Computed values

| formula | space group | system | functional | remark | result |
|---|---|---|---|---|---|
| α-quartz SiO2 | - | Mg replacing Si next to Mg replacing Si, energetically preferred configuration in each charge state | DD-r²SCAN | depends on the cell's size; not checked against measurements | pressure dependence of the (0/-1) level above E_V, d(E_T − E_V)/dP 47 meV/GPa; d(E_C − E_T)/dp, 0/-1 level 82 meV/GPa |
| amorphous Ga-Zn oxide (Ga:Zn = 5:1) | - | Ga atom (bonded to 4 O; 2.90 Å from the defect) at interstitial H (charge +1; as a hydroxyl; nearest metals Ga at 2.3 Å, Ga at 2.4 Å, Ga at 2.7 Å, Ga at 2.9 Å and Ga at 3.1 Å) | LAK on r²SCAN geometries | such values missed their lab check; a learned potential made the glass; the sign means little, as η is near 1 | ⁷¹Ga quadrupole coupling C_Q (eQV_zz/h) -24.4 MHz |
| Si-O bond-breaking step in wet etching of Ga silicate by aqueous HF2⁻ (cluster model SiF3-OGa(OH)2(H2O)) | - | associative pathway, 3 additional explicit waters, etchant concentration 1 mol/L | LC-ωPBE-D3(BJ)/SMD//B3LYP-D4 | this method missed its lab check; includes the metal's uptake of water; the metal may hold too few waters; forms with a further bridge, which can be much lower, were left out | G_rel of the reactant complex (RC) at 25 °C, with the infinitely separated reactants set to zero -8.1 kJ mol⁻¹; ΔG_TS1 referenced to the separate reactants (Si–F bond making and H transfer, T = 25 °C) 9.3 kJ mol⁻¹; ΔG(INT1, adduct) at 25 °C relative to separated reactants -28.3 kJ mol⁻¹; G(INT2, adduct) − G(separated reactants) at 25 °C -24.8 kJ mol⁻¹; Gibbs free energy of TS3 (Si–F bond formation with H transfer) relative to the separated reactants at 25 °C -4.6 kJ mol⁻¹; Int3 adduct free energy vs. free reactants (25 °C) -57.1 kJ mol⁻¹ |
| amorphous oxide of Ga and Zn in the atomic ratio 2:1 | - | O atom (bonded to 2 Ga and 1 Zn; 2.65 Å from the defect) at an O vacancy holding two H (charge 0; as two H on metals; the missing O was bonded to 3 Ga; nearest metals Ga at 1.8 Å, Ga at 2.1 Å, Ga at 2.2 Å, Zn at 3.4 Å and Ga at 3.5 Å) | LAK on r²SCAN geometries | such values missed their lab check; a learned potential made the glass | ¹⁷O NMR quadrupolar coupling parameter C_Q 5.05 MHz |
| reaction Al(CH3CH(CH2)CH3)3* → Al(CH3CH(CH2)CH3)2* + CH3CH(CH2)CH3* on Al-terminated RuAl(100) precovered with 1.2 chd per nm² | - | 1.61 nm² cell, chd: 1,3-cyclohexadiene | harmonic transition-state theory on optB88-vdW//rev-vdW-DF2 | the same calculation in rev-vdW-DF2 missed its lab check on clean surfaces' barriers; the path may rise further; only an estimate, as no saddle converged; may be too fast, as any rise to the separated fragments isn't counted | log10 k_f(200 °C) in s⁻¹ 10.9; log10 k_f(300 °C) in s⁻¹ 11.1; log10 k_f(400 °C) in s⁻¹ 11.2 |
| a perfect crystal of hcp Ru | - | pulled normal to (30-31) at 0 K with the lateral lattice held and no shear, in its smallest cell, which allows no slip, tension positive | DFT (PBEsol) | - | axial stress at an applied strain of 0% 0.1 GPa; axial stress at an applied strain of 3% 16.9 GPa; axial stress at an applied strain of 6% 29.6 GPa; axial stress at an applied strain of 9% 38.8 GPa; axial stress at an applied strain of 12% 45.3 GPa; axial stress at an applied strain of 15% 49.5 GPa |
| Al(CH3)2(a) + WCl6(a) → Al(CH3)2Cl(a) + WCl5(a) on a W(110) surface | - | - | optB88-vdW//rev-vdW-DF2 | this method puts whole depositions too far uphill | ΔE of reaction with adsorbates at infinite separation -3.48 eV |
| Si–N bond cleavage in the silicon nitride cluster model Si(OH)2F-NHSiH3 by HF with H3PO4 in aqueous solution | - | microsolvated by 3 additional H2O, c(preassociated etchant) = 1 mol/L, associative path | PBE0-D3(BJ)/SMD//B3LYP-D4 | this method missed its lab check | Int3 adduct free energy vs. free reactants (25 °C) -16.0 kJ mol⁻¹; ΔG‡ of TS4 (Si–N bond scission) measured from the separated reactants at 25 °C -2.0 kJ mol⁻¹; G(product complex) − G(separated reactants) at 25 °C -52.0 kJ mol⁻¹ |
| bare 4H-SiC(11-20) | - | C atom (bonded to 2 H, C and S) of intact adsorbed EtSH, coverage 0.93 per nm² | PBEsol ΔSCF on r²SCAN+rVV10 geometries | its lab check passed, but had no case like this; at best metastable, as a reacted form is lower; less sure, as electrons probably drifted into a level that the hole pulls down | E_B(C 1s) (adsorbate-free surface E_vac = 0, calibrated to one experimental line) 291.15 eV; C 1s CLS relative to the substrate component 3.05 eV |
| HfSiO4 | I4_1/amd | Ti replacing Hf next to Al replacing Si, energetically preferred configuration in each charge state | hybrid DFT (HSE06) | not checked against measurements | charge-state transition level (+1/0) referenced to the VBM 0.31 eV; pressure dependence of the (+1/0) level above E_V, d(E_T − E_V)/dP -2 meV/GPa; d(E_C − E_T)/dp, +1/0 level 27 meV/GPa |
| Si dangling bond (backed by three N) after Cl addition, near the interface of Si3N4 on the polar faces of Al0.25Ga0.75N | - | N-face (000-1) Al0.25Ga0.75N/a-Si3N4 interface 2, 5.1 Å into the Si3N4 | DFT (r2SCAN) | one site in one model; shallow levels aren't counted; a lower structure may be missing | stable charge state q for E_F anywhere in the Al0.25Ga0.75N band gap 0.00 e |
| solid Ga(iPr-guan)2H | - | molecular crystal, space group P21/c, Z = 4 in the primitive cell, hypothetical structure based on the Al analogue | r²SCAN-D4//rev-vdW-DF2 | the same calculation in rev-vdW-DF2 missed its lab check on differences between like compounds | static energy of sublimation ΔE_sub, phonons and molecular vibrations excluded 117.4 kJ mol⁻¹; latent heat of sublimation at 298 K, estimated by subtracting 2RT from the static energy 112.5 kJ mol⁻¹; D4 vdW part of the vibrationless sublimation energy 84.4 kJ mol⁻¹ |
| gaseous SnF(NH2)3 | - | name: triamidofluorotin | G0W0@ωB97X-D3(BJ)//ωB97X-D3(BJ) | - | ionization energy of occupied level 1, counted from the highest, degenerate levels grouped 10.4 eV |
| substitutional Si on the C site near the SiO2/4H-SiC(1-100) interface | - | 1.0 Å into the 4H-SiC from interface 2, at a site bonded to 4 Si, Fermi level at the VBM of 4H-SiC, against Si and graphite | HISS | one site in one model; not checked against measurements | defect formation energy in charge state +1 3.43 eV; defect formation energy in charge state 0 4.05 eV |
| MgZnO2 (Pmc2₁) containing 6.6×10²⁰ cm⁻³ Ge dopants on Zn sites (Ge occupancy of 3.12% of the Zn sites) | - | ordered alloy, charge-neutral dopants repeated periodically, cell at the pristine-host r2SCAN lattice, dopant site symmetry m (Cs), spin-orbit omitted | TASK on r²SCAN geometries | not checked against measurements; another form is close in energy, and other methods may prefer it | calculated mean energy of the lowest impurity band in the gap above the valence band edge 0.12 eV; calculated bottom of the lowest-lying impurity band within the bandgap, relative to the VBM 0.01 eV; calculated maximum energy of the lowest defect band in the gap above the valence band edge 0.19 eV; lowest gap impurity band occupation 100 %; Ge-projected weight of the lowest gap impurity band 3 %; share of the lowest impurity band in the gap residing on Ge's neighboring atoms 16 % |
| OH on the Al/Rh-terminated (110) surface of RhAl at an initial O coverage of 8.9 atoms nm⁻² | - | A = 1.01 nm² | RPBE//rev-vdW-DF2 | the same calculation in rev-vdW-DF2 missed its lab check on clean surfaces; the surface itself rearranges; may include a further rebuilding of the surface | ΔE_form (ref. H2O(g) and H2(g)) -0.63 eV; coverage-induced change in adsorption energy from the clean surface (positive if weaker) -0.45 eV |
| ordered Mg0.75Cd0.25Te | P-43m | Sn replacing Te, ordered alloy | r²SCAN+rVV10 with HSE06 band edges | a further charge may be stable | highest stable charge state 4 e |
| WOF4 + SiH(CH3)3 → WH(O)F3 + SiF(CH3)3 ligand-exchange transition state in the gas phase | - | via the spin-singlet route | ωB97X-D3(BJ) | - | imaginary frequency magnitude 169 cm⁻¹; bond length d_W–Si of the additional bond between the two reacting species 3.07 Å; Mayer bond order (MBO) of the additional W–Si bond linking the reactants 0.16; Hirshfeld group charge Q of the atoms originating from the first reactant -0.14 e |
| wurtzite AlN | P6_3mc | Mg replacing Al next to B replacing Al, charge 0, spin 1/2, about Cs symmetry, nucleus: Al with 4 N at 1.89 to 1.90 Å, 4.6 Å from the atom with the most spin, mean of 2 alike | hybrid DFT (HSE06) | the isotropic part lacks core polarization | ²⁷Al isotropic hyperfine coupling constant 3.54 MHz; axial part b of the aluminum-27 hyperfine interaction (A∥ = A_iso + 2b) 1.12 MHz |
| cubic zinc-blende ZnO with 16.7% of the cations substituted by Na and 16.7% by Y | - | fully relaxed, single Zn32Na8Y8O48 SQS | DFT-LDA | not checked against measurements | a-axis lattice parameter 4.648 Å |
| the gas-phase protolysis Rh(C2H4)2Cp + PH3 → Rh(C2H4)2(PH2) + CpH | - | - | ωB97X-D3(BJ) | - | activation entropy at 298 K and 1 bar relative to the separated reactants on the singlet surface -157.8 J/(mol K); zero-point energy correction to the activation enthalpy from separated reactants (singlet pathway) -3.3 kJ mol⁻¹ |
| amorphous oxide of In and Zn in the atomic ratio 1:2 | - | In atom (bonded to 4 O; 3.62 Å from the defect) at an O vacancy (charge 0; the missing O was bonded to 1 In and 3 Zn; nearest metals Zn at 1.6 Å, In at 1.6 Å, Zn at 2.2 Å, Zn at 2.8 Å and In at 3.3 Å) | LAK on r²SCAN geometries | such values missed their lab check, which had only other elements; a learned potential made the glass; it may ionize in a larger cell | ¹¹⁵In quadrupolar coupling constant C_Q -181 MHz |
| the reaction H2O* + O* → 2 OH* on Al-terminated NiAl(100) | - | - | optB88-vdW//rev-vdW-DF2 | not checked against measurements | ΔE of reaction with adsorbates at infinite separation -1.10 eV |
| pre-reaction complex of the gas-phase ligand exchange MoO2I2 + Al(C2H5)3 → MoO2(C2H5)I + Al(C2H5)2I | - | multiplicity: singlet | ωB97X-D3(BJ) | - | Al-I bond distance (bond that forms during the reaction) 5.21 Å; MBO of the Al–I bond that forms in the reaction 0.00 |
| initially bare β-Si3N4(10-10), then modified (added HF: 6.8 per nm²) | - | recoil ejection of NH3 from the surface, single-trajectory MD, 0.4899 eV outward-normal recoil of the intact NH3, which has no covalent bonds to the surface and its N 0.69 Å below the highest atom, 1.32 nm² cell, 0 K | r²SCAN molecular dynamics | may be off, as the trajectory didn't conserve energy well | peak restoring force F_max on NH3 0.25 eV/Å; NH3 rise at max. force 0.64 Å; polar emission angle of NH3 on clearing the surface 1 °; lateral kinetic energy of NH3 as it clears the surface 0.00 eV; kinetic energy of NH3 in its center-of-mass frame as it clears the surface 0.00 eV; slab kinetic energy as NH3 clears the surface 0.00 eV |
| inward migration of oxygen at the Si/Ti-terminated (210) surface of TiSi | - | axes b < c < a, the most weakly bound atom of an adsorbed layer of 10.3 O atoms/nm² (10 per cell), with the others left on the surface, from its most stable site on the surface to that up to 2.15 Å deep | rev-vdW-DF2 + harmonic transition-state theory | not checked against measurements | log₁₀(k/s⁻¹) at 200 °C 6.0; log₁₀(k/s⁻¹) at 300 °C 7.3; log₁₀(k/s⁻¹) at 400 °C 8.1 |
| amorphous oxide of In and Ga in the atomic ratio 1:2 | - | O atom (neighbours Ga at 1.81 Å (which has 4 O), Ga at 1.87 Å (6 O), Ga at 1.93 Å (5 O)), quenched sample no. 2, free of defects, convolved with a 1 eV broadening function, energies calibrated on the observed peak of ZnO | r²SCAN with a full core hole | not checked against measurements; a learned potential made the glass | O K-edge absorption intensity at the top of peak 1 of 2 (as a cross section) 1.14 Mb; O K-edge absorption cross section at the 2nd of 2 peaks 0.56 Mb |
| Zr(CH2)(CH3)Cp2 adsorbed on Al-terminated D023-ZrAl3(110) | - | - | rev-vdW-DF2 | - | shortest adsorbate-to-substrate Zr–Al bond distance 3.48 Å; shortest adsorbate-to-substrate C–Al bond distance 2.06 Å; length of the longest Zr-C bond within the adsorbed species 2.56 Å; carbon–carbon bond length in the adsorbate 1.42 Å |
| diamond cubic Si | - | Na interstitial next to substitutional Zn, charge 0, spin 1/2, about Cs symmetry, nucleus: Si with 4 Si at 2.35 to 2.36 Å, 6.05 Å from the atom with the most spin, mean of 2 alike | DD-PBE0 on HSE06 geometries | probably depends on the cell's size | spin density integrated over the atom's Voronoi cell 0.024 electrons |
| the aqueous cleavage of the Si-Si bond of SiH2(SiH3)-SiH3 (a cluster model of silicon) by water | - | 2 further explicit waters, in pure water, direct path with no adduct | PBE0-D3(BJ)/SMD//B3LYP-D4 | this method missed its lab check | Δ‡G at 25 °C (greatest increase from the reactants or any preceding local minimum) 146.0 kJ mol⁻¹; common logarithm of the transition-state theory (TST) rate per bond per second in pure water at 25 °C -12.8 |
| rearranged form of bare β-Ga2O3(010), then modified (O replaced by 2 F: 0.7 per nm²) | - | recoil ejection of GaF from the surface, kick along the outward normal to the entire GaF group with the ligands it shares with neighbours, 3 Ga–O and 1 F–Ga surface bonds, Ga 0.53 Å beneath the top atom, cell area 1.37 nm², 0 K | PBEsol on r²SCAN geometries | not checked against measurements | energy required to fully detach neutral GaF without re-optimisation of either fragment 9.21 eV |
| aqueous equilibrium [Ca(H2O)9]²⁺ + C10H12N2O8⁴⁻ ⇌ [Ca(C10H12N2O8)(H2O)2]²⁻ + 7 H2O | - | ligand, in any protonation state: ethylenediaminetetraacetate | PBE0-D3(BJ)/SMD//B3LYP-D4 with no outer waters | the same calculation in ωB97M-V/SMD missed its lab check; the method's mean absolute error on like measurements is 10.0 log units | log10 of the stability constant at 25 °C 36.8 |